Simulation summary

hexafluorobutadiene adsorbed on the clean aluminum (111) surface (coverage 0.91 per nm², reacted: split into 2 × F (on Al) and C4F4 (on Al), 2 C-F bonds opened) was studied in vdW-DF2 (remark: the same calculation in r2SCAN+rVV10 missed its lab check; the product may have another structure in this method; other products may be lower), where its reactive adsorption energy from the gas (negative if exothermic) equals -5.83 eV. Within PBE0-D3(BJ)/SMD//B3LYP-D4, the oxidative attack of aqueous HO2⁻ on the Ge–Si bond of the Ge(OH)F2–SiH3 cluster model of SiGe (3 extra explicit H2O, [etchant] = 1 M, multistep oxidation pathway) (remark: this method missed its lab check; no saddle was found, so a constrained structure stands in for it) is found to have a Gibbs energy of the second transition state relative to the separated reactants (Si-O forms, Ge-Si breaks and Ge-O breaks, 25 °C) of 11.4 kJ/mol.